Computed values

Crystal; Symmetry; System; Functional; Remark; Result; observed
LaScP2; -; (11-20) film, about 12 Å thick (on the ordered crystal's own axes), with Lu for the outermost La; r2SCAN meta-GGA; -; E_vac − EF 4.14 eV; -
RuWO₅; Amm2; Se-on-O substitution (next to 2 Ru and 1 W), 1-in-20 replacement; AM05; doubtful: it includes the strain energy of another functional's geometry; substitution energy 3.74 eV; -
Bi₂Sb₂SeTe₅; C2/m; neutral antisite Sb on the Te sublattice (next to 3 Bi), 40-atom supercell; HSE06+D3(BJ); -; "calculated max. energy gap near EF 0.212 eV; calculated energy of the lowest unoccupied state relative to the highest occupied state 0.000 eV"; -
TiAl₃; P6₃/mmc; neutral antisite Al on the Ti sublattice, 48-atom supercell; r2SCAN meta-GGA; -; "mean outward NN displacement Δr around the defect -0.009 angstrom; maximum change in position of a host atom 0.044 angstrom"; -
BaCu₂Te₂; Pnma; (010) surface plane, 4.4 Å thick; HSEsol; -; E_vac − E_VBM 4.44 eV; -
Rb₂CdSnCl₆; R3̄; (101̄0) surface plane, 8.7 Å thick; DFT-LDA; doubtful: it includes the strain energy of another functional's geometry; γ_surf 0.21 J/m2; -
Ba₂NiPtO₆; P3m1; -; PBEsol+DMFT; -; calculated band gap Eg 0.62 eV; -
SiSe; Cmc21; sheet, 1 layer; vdW-DF-cx; -; hole effective mass (harmonic mean over directions) 1.905 m_0; -
Hg₂Zn₃SeTe₄; R3m; (112̄0) surface plane, 8.7 Å thick; HSE06 hybrid DFT; -; "average nearest-neighbor distance ⟨dNN⟩ 2.596 angstrom; slab thickness between the outermost nuclei 7.599 angstrom; shortest interatomic contact 2.408 angstrom"; -
Cr₅Ge₃C; P6₃/mcm; B-on-C substitution, x_B = 25%; DFT-LDA; -; "average DOS within approximately ±0.4 eV of the Fermi level 1.104 states/eV per atom; electron spin polarization in an energy window around EF -0.77 %; net magnetic moment of the simulation cell (spin only) 5.194 Bohr magnetons; max. atomic spin moment ms 0.287 Bohr magnetons"; -
ScTaO₄; P2/m; two-dimensional (2D) nanosheet, thickness of 2 layers; TASK; -; E_vac − E_VBM 8.34 eV; -
Ti₆Ga₂N; P4/mmm; neutral N-site vacancy, 36-atom supercell; r2SCAN meta-GGA; -; "mean outward NN displacement Δr around the defect -0.056 angstrom; maximum change in position of a host atom 0.060 angstrom"; -
Hf2Si; I4/mcm; -; DFT (PBEsol); -; ΔEf -0.80 eV atom⁻¹; formation enthalpy = -190 kJ/mol, or -0.65 eV/atom (298 K)
ordered Sc₀.₅Al₀.₅N; P2/m; neutral N-site vacancy (site 3 of 4), 32-atom cell, chemical potentials of the pure elements; DFT (PBEsol); -; ΔEf 3.65 eV; -
Co₂PtNiCu₄; P3m1; (112̄0) surface plane, 3.8 Å thick; r2SCAN+rVV10; doubtful: it includes the strain energy of another functional's geometry; γ_surf 2.27 J/m2; -
ScAgHfSe₄; Imma; -; SG4; -; volume 24.2 Å³/atom; -